DFT results

Formula & Case & Functional & Remark & Result \\
\hline
HCHO* → HCO* + H* on Ir(111) precovered with 1.9 hfac nm⁻² & 1.61 nm² cell, hfac: hexafluoroacetylacetonate & optB88-vdW//rev-vdW-DF2 & the same calculation in rev-vdW-DF2 missed its lab check on clean surfaces' barriers; any barrier to entering the layer is left out; the saddle is mainly another motion than the bond's breaking & transition-state energy relative to the gas-phase reactant -0.72 eV \\
dissociation of adsorbed HCOOH into adsorbed COOH and H on Br-precovered Mo(321) (6.3 Br atoms per nm²) & supercell area of 1.11 nm² & optB88-vdW//rev-vdW-DF2 & the same calculation in rev-vdW-DF2 missed its lab check on clean surfaces' barriers; any barrier to entering the layer is left out & transition-state energy relative to the gas-phase reactant -0.45 eV \\
reaction Ru(Me-amd)2(CO)2* → Ru(CH3NC(CH3)NCH2)(Me-amd)(CO)2* + H* on Ru(10-15) precovered with 5.9 CO per nm² & 1.69 nm² cell, Me-amd: N,N'-dimethylacetamidinate & r2SCAN+rVV10//rev-vdW-DF2 & the same calculation in rev-vdW-DF2 missed its lab check on clean surfaces' barriers; any barrier to entering the layer is left out & transition-state energy relative to the gas-phase reactant -5.22 eV \\
the reaction Rh(EtCp)(chd)* → Rh(chd)* + (EtCp)* on Rh(211) precovered with 7.9 O per nm² & 1.78 nm² cell, chd: 1,3-cyclohexadiene & RPBE//rev-vdW-DF2 & a lower path may have been missed & transition-state energy relative to the gas-phase reactant 2.15 eV \\
the reaction TaI5* → TaI4* + I* on Si-terminated TaSi2(10-12) precovered with 7.9 Cl per nm² & 1.53 nm² cell & r2SCAN+rVV10//rev-vdW-DF2 & the same calculation in rev-vdW-DF2 missed its lab check on clean surfaces' barriers; the surface itself rearranges; counts from the reactant's rearranged layer; the top may be too high, as its layer is in a higher form than the reactant's; may include a further rebuilding of the surface; any barrier to entering the layer is left out; only an estimate, as no saddle converged & transition-state energy relative to the gas-phase reactant 0.30 eV \\
reaction Co(tmeda)Cl2* → Co(CH3N(CH3)CH2CHN(CH3)CH3)Cl2* + H* on Si-terminated CoSi2(111) precovered with 6.1 I per nm² & 1.49 nm² cell, tmeda: tetramethylethylenediamine & optB88-vdW//rev-vdW-DF2 & the same calculation in rev-vdW-DF2 missed its lab check on clean surfaces' barriers; the barrier may be too high, as the path starts above the reactants' lowest state; the layer rearranges into a higher form than its reference, and a lower one may exist; the search may have missed a lower arrangement of the layer & transition-state energy relative to the gas-phase reactant 2.07 eV \\
the reaction SiH2I2* → SiHI2* + H* on Si-terminated C54-TiSi2(111) precovered with 10.3 Cl per nm² & 1.36 nm² cell & r2SCAN+rVV10//rev-vdW-DF2 & the same calculation in rev-vdW-DF2 missed its lab check on clean surfaces' barriers; the layer has a lower arrangement that the search missed; the surface itself rearranges; counts from the reactant's rearranged layer; may include a further rebuilding of the surface; the barrier may be too low, as DFT didn't follow the whole path & transition-state energy relative to the gas-phase reactant 1.12 eV \\
WF6* → WF5* + F* on W-precovered, Si-terminated tetragonal WSi2(112) (18.5 W/nm²) & supercell area of 1.24 nm² & optB88-vdW//rev-vdW-DF2 & the same calculation in rev-vdW-DF2 missed its lab check on clean surfaces' barriers; the layer is metastable; only an estimate, as no saddle converged & transition-state energy relative to the gas-phase reactant -4.65 eV \\
Ni(CH2CHCH2)2* → Ni(CH2CHCH2)* + CH2CHCH2* on the (111) face of NiSi, Ni/Si-terminated, with 5.2 I nm⁻² preadsorbed & supercell area of 1.16 nm² & rev-vdW-DF2 & this method missed its lab check on clean surfaces' barriers; the saddle has no imaginary mode on a rigid slab; the surface itself rearranges & transition-state energy relative to the gas-phase reactant -0.69 eV; ΔE_TS relative to the clean surface (gas-phase reference for both) 1.91 eV \\
the reaction MoH2Cp2* → MoHCp2* + H* on Si-terminated tetragonal MoSi2(112) precovered with 3.0 (Cp) per nm² & 1.65 nm² cell & optB88-vdW//rev-vdW-DF2 & the same calculation in rev-vdW-DF2 missed its lab check on clean surfaces' barriers; the search may have missed a lower arrangement of the layer; any barrier to entering the layer is left out & transition-state energy relative to the gas-phase reactant -0.47 eV \\